Simulation summary

## P2O5-SiO2 glass with an atomic ratio Si:P of 8:1 (model composition Si32P4O74), one Xe atom, at one cell's lowest site, centred 3 Å from the nearest atom of the undisturbed glass, closest contact Xe to O 3.21 Å
PBE0-D3(BJ) on r2SCAN+rVV10 geometries results
remark: not checked against measurements; the glass is a bond-switching model
energy of solution from the gas phase (negative if energetically favourable): -0.19 eV

## reaction Ru(cyclo[C(C(CH3)2)CHCHC(CH3)CHCH])* → Ru* + cyclo[C(C(CH3)2)CHCHC(CH3)CHCH]* on Ru(10-11)
rev-vdW-DF2 results
remark: this method puts whole depositions too far uphill
ΔE_r (each adsorbed species calculated separately): -0.16 eV

## clean (110) surface of tungsten, reaction Mo(CO)6 → Mo(CO)5* + CO* at a full inhibitor layer of ethanol (bound by EtOH → C2H5O* + ½ H2; 6.7 per nm²), less one molecule per cell,, 1.48 nm² cell
r2SCAN+rVV10 results
remark: not checked against measurements; other bonds change too; the inhibitors move aside, over an unknown barrier; the reference layer relaxed to a lower form
reaction energy before product desorption, relative to the separated reactants: -2.24 eV

## amorphous WO3 surface bearing 4.1 OH groups per square nanometer, a model of the native oxide on W metal, reaction Hf(OiPr)4 → Hf(OiPr)3* + OiPr* (Hf(OiPr)4 = tetraisopropoxohafnium), 1.46 nm² cell
optB88-vdW//r2SCAN+rVV10 results
remark: not checked against measurements; one patch of a glass that a learned potential made
reaction energy before product desorption, relative to the separated reactants: -1.92 eV

## c-Si, aluminum–vacancy pair (Al_{Si}–V_{Si}), charge -1, spin 1, about D3d symmetry, nucleus: Al with 6 Si at 2.74 to 2.76 Å, part of the defect, 2.74 Å from the atom with the most spin
HSE06 results
remark: the ground state is unsure; the isotropic part lacks core polarization
isotropic hyperfine parameter a for ²⁷Al: -75.9 MHz
b(²⁷Al) = (A_∥ − A_iso)/2: 0.79 MHz

## gaseous BMe(OEt)⁻, singlet, anion of: ethoxo(methyl)boron
ωB97X-D3(BJ) results
B–C interatomic distance (central atom to ligand): 1.616 angstrom
R_B–O: 1.403 angstrom
∠C–B–O: 107 degrees

## anatase cell of 8 TiO2 units with 1 of its titanium atoms replaced by silicon, (101) film at -2% biaxial strain, space group Cm, the ideal anatase cell's axes, single domain at 0 K and fixed strain
LDA results
remark: the same calculation in r2SCAN+rVV10 missed its lab check
effective out-of-plane k value over ±1 MV/cm: 39.1
out-of-plane polarization change ΔP_⊥ under a field of 1 MV/cm applied in the stiffer sense: 3.37 μC/cm²
out-of-plane energy storage density at 1 MV/cm (stiffer polarity): 1.67 J/cm³

## Hf1 O2 (P42/nmc), phosphorus substituting for hafnium (P_{Hf})
r²SCAN results
remark: this charge state isn't settled
d_min(P–O), q = +1: 1.57 angstrom
displacement of P from the lattice site in charge state +1: 0.00 angstrom
d_min(P–O), q = -1: 1.63 angstrom
displacement of P from the lattice site in charge state -1: 0.69 angstrom
d_min(P–O), q = -3: 1.74 angstrom
displacement of P from the lattice site in charge state -3: 1.03 angstrom